DFT results

CaHfO3 (space group R3c) | r²SCAN | static k value 20
CdMgO$_2$ (space group No. 166), +1.6% (0001) biaxial strain | r²SCAN | length of lattice vector a 3.190 Å | lattice constant c 15.58 Å | theoretical density 6.119 g/cm³ | mean nearest-neighbour distance 2.210 Å | minimum distance from Cd to its nearest neighbors 2.354 Å | maximum first-shell bond length around cadmium 2.354 Å
FeTa$_5$ (space group No. 123), -1.2% (100) biaxial strain | HSEsol | volume 17 Å^3/atom
AlGa$_2$InAs$_4$ (space group No. 160) | r²SCAN | calculated band-gap energy 0.7 eV